Simulation summary

formula; symmetry; theory; result
K2LiTe2; C2/m; r2SCAN+rVV10; atomic volume 34.3 Å³ per atom
Ba4InO; I41/a; r2SCAN; "O 2p orbital occupancy per atom 5.3; band center ε_2p − EF of occupied O states -3.96 eV"
cubic Ga₈As₇N; F4̄3m; r2SCAN; "absorptive part of the interband relative permittivity at 3 eV 8.4; absorptive part of the interband relative permittivity at 5 eV 18"
monoclinic Li₃Tl₂I₅; C2/m; r2SCAN+rVV10; formation energy per atom -1.10 eV per atom
rhombohedral NiMoF₆; R3̄; HSE06; calculated band gap Eg 2.29 eV
Tl2CaNb2O7; C2/m; r2SCAN+rVV10 shifted to the HSE06 gap; "static refractive index n(0) 2.32; ε∞ 5.37; n at 589 nm 2.41; long-wavelength birefringence 0.150; birefringence at a wavelength of 589 nm 0.173; direct absorption onset at α = 1 μm⁻¹ 4.04 eV"
rhombohedral Rb₆Au₂OF; R3̄m; r2SCAN+rVV10; maximum ρλ over the transport axes 116 ×10⁻¹⁶ Ω m²
TaNi4Zn5; P4/mmm; r2SCAN; "hyperbolic bandwidth 0.00 eV; mean imaginary part of the interband dielectric function from 800 to 2500 nm 42"
orthorhombic PrGeSi; Imma; r2SCAN; incompressibility 76 GPa
hexagonal Sc₆CuTe₂; P6̄2m; r2SCAN; DOS at EF with SOC 0.93 per eV per atom
monoclinic Am₃SbO₃; C2/m; r2SCAN; "plasma frequency ωp 2.04 eV; rms Fermi velocity ⟨v_F²⟩^(1/2) 2.24 ×10⁵ m/s; λ × ρ0 45.0 ×10⁻¹⁶ Ω m²; ħω_p,min 0.72 eV; maximum plasma energy ħω_p 3.38 eV; product of resistivity and electron mean free path along the most favourable axis 22.2 ×10⁻¹⁶ Ω m²"
orthorhombic Cr₃Ni; Cmmm; r2SCAN; "Cr 3d orbital occupancy per atom 5.1; band center ε_3d − EF of occupied Cr states -2.44 eV; Ni 3d orbital occupancy per atom 8.8; band center ε_3d − EF of occupied Ni states -2.01 eV"
orthorhombic Ba₄Ga₃Sn; Pmm2; r2SCAN; "nearest-neighbour Ga–Ga distance 2.63 angstrom; dNN(Ga–Sn) 2.83 angstrom; dNN(Ba–Ga) 3.50 angstrom; dNN(Ba–Sn) 3.58 angstrom"
orthorhombic Sc₅Rh₆Sn; Immm; r2SCAN; DOS at EF with SOC 0.43 per eV per atom
Ti12PtIn3; P4/mmm; r2SCAN; "magnetisation μ0M 0.67 T; spin polarization at the Fermi level 39 %"
NiTiTe2; Pmna; r2SCAN+rVV10; "⟨V_Bader⟩(Ni) 13.1 Å³; ⟨V_Bader⟩(Ti) 10.7 Å³; ⟨V_Bader⟩(Te) 33.5 Å³"
triclinic C₁₈H₁₄Cl₄N₂O₆; P1̄; r2SCAN+rVV10; average electron effective mass 45.00 m0
rhombohedral RbNaSr₂Br₆; R3; r2SCAN+rVV10; "dNN(Sr–Br) 2.99 angstrom; dNN(Na–Br) 3.01 angstrom; dNN(Rb–Br) 3.29 angstrom"
orthorhombic BaLaAg₅Al₅; Pmmm; r2SCAN; "ε1 at 633 nm -4.6; imaginary relative permittivity (2nk) at 633 nm 23"
monoclinic Cs₂Pm₂ZrSe₆; C2/m; r2SCAN+rVV10; "hole effective mass along [010] 0.48 m0; a-axis hole effective mass 0.53 m0; effective hole mass along the ab-plane normal 17 m0"
trigonal YTiSbO₆; P3̄1c; r2SCAN; formation energy per atom -2.84 eV per atom
BiCrGeO6; P42nm; r2SCAN+U; "modulus of the chromium nuclear quadrupole coupling e²Qq/h 3.58 MHz; frequency of the uppermost Cr NQR line 1.79 MHz; zz component of the Ge electric-field-gradient tensor in its principal axis system -2.98 ×10²¹ V/m²; EFG asymmetry (Ge) 0.32; modulus of the germanium nuclear quadrupole coupling e²Qq/h 14.1 MHz; frequency of the uppermost Ge NQR line 2.34 MHz"
cubic Ag₃ZrF₈; Pm3̄m; r2SCAN; "Curie point 70 K; magnetic ordering temperature in the mean-field approximation 88 K; TCW 88 K; energy width of the spin-wave spectrum 209 meV"
tetragonal LaMnPdSi₂; I4̄m2; r2SCAN; "La magnetic moment 0.04 μ_B; Mn magnetic moment 3.72 μ_B; Pd magnetic moment 0.12 μ_B; Si magnetic moment -0.05 μ_B"
orthorhombic GaSiF₅; Immm; r2SCAN; "zz component of the Ga electric-field-gradient tensor in its principal axis system -0.77 ×10²¹ V/m²; EFG asymmetry (Ga) 0.66; modulus of the gallium nuclear quadrupole coupling e²Qq/h 3.19 MHz; frequency of the uppermost Ga NQR line 1.71 MHz; zz component of the Si electric-field-gradient tensor in its principal axis system 6.40 ×10²¹ V/m²; EFG asymmetry (Si) 0.19"
orthorhombic CsTeF₅; Pnma; r2SCAN; "average Bader charge of Cs 0.95 e; average Bader charge of Te 2.76 e; average Bader charge of F -0.74 e"
orthorhombic HfFe₆Zn₆; Immm; r2SCAN; "Fermi-level DOS projected onto Hf 5d orbitals (per eV per Hf atom) 0.71; Fermi-level DOS projected onto Fe 3d orbitals (per eV per Fe atom) 0.67; Fermi-level DOS projected onto Zn 3d orbitals (per eV per Zn atom) 0.016"
CuNiSe2; P-1; r2SCAN; "average Bader charge of Cu 0.42 e; average Bader charge of Ni 0.51 e; average Bader charge of Se -0.46 e"
orthorhombic Y₃SiTe₂; Immm; r2SCAN+rVV10; "average Bader charge of Y 1.70 e; average Bader charge of Si -2.19 e; average Bader charge of Te -1.46 e"
LiNO3; R-3c; r2SCAN; "B/G 1.49; longitudinal sound velocity 6.02 km s⁻¹; transverse speed of sound 3.58 km s⁻¹; average sound velocity 3.97 km s⁻¹; Debye temperature TD 559 K; κL,min 1.6 W m⁻¹ K⁻¹"
triclinic Cu₃Cr₂O₈; P1̄; r2SCAN+U; "B/G 2.40; longitudinal sound velocity 5.26 km s⁻¹; transverse speed of sound 2.72 km s⁻¹; average sound velocity 3.05 km s⁻¹; Debye temperature TD 399 K; κL,min 1.2 W m⁻¹ K⁻¹"
trigonal TlCrWO₆; P312; r2SCAN+U; formation energy per atom -1.87 eV per atom